Calculated properties

Zn3STe2 (Cm, no. 8); Stillinger-Weber (force field); lowest optical phonon at the zone centre (negative if imaginary) 75.98 cm⁻¹
RbZrFeAs2 (I-4m2, no. 119); PBEsol; lowest optical phonon at the zone centre (negative if imaginary) 64.49 cm⁻¹
SnPtSSe3 (C2/m, no. 12); rev-vdW-DF2; lowest optical phonon at the zone centre (negative if imaginary) 30.16 cm⁻¹
ordered Ga0.5Al0.5As0.5Sb0.5 (P3m1, no. 156); MACE-MPA-0 (machine-learned potential); lowest optical phonon at the zone centre (negative if imaginary) 41.35 cm⁻¹
Hf2ZrS6 (C2/m, no. 12); PBE+D3(BJ); lowest optical phonon at the zone centre (negative if imaginary) 55.79 cm⁻¹
Cs2Pt3S2Se2 (Fmm2, no. 42); MACE-MPA-0+D3(BJ) (machine-learned potential); lowest optical phonon at the zone centre (negative if imaginary) 40.42 cm⁻¹
NbW2Si6 (C2/m); PBE; lowest optical phonon at the zone centre (negative if imaginary) 152.0 cm⁻¹
Cd2AsCl (P3m1, no. 156); PET-MAD-S 1.6 (machine-learned potential); lowest optical phonon at the zone centre (negative if imaginary) 34.50 cm⁻¹
ordered AlAs0.5Sb0.5 (Cm, no. 8); PBEsol; lowest optical phonon at the zone centre (negative if imaginary) 48.71 cm⁻¹
CoPdNi (P3m1, no. 156); PBEsol; lowest optical phonon at the zone centre (negative if imaginary) 95.41 cm⁻¹
Co2Ni3Cu2 (R3m, no. 160); PET-OMat-S (machine-learned potential); lowest optical phonon at the zone centre (negative if imaginary) 59.14 cm⁻¹
InAlO3 (Cc, no. 9); PBE; lowest optical phonon at the zone centre (negative if imaginary) 100.3 cm⁻¹